Calculations on Au4BiPb (F-43m) with rSCAN (remark: doubtful: it includes the strain energy of another functional's geometry) yield a formation energy referenced to the Fd-3m phases of Au2Pb and Au2Bi of -8.735 meV/atom.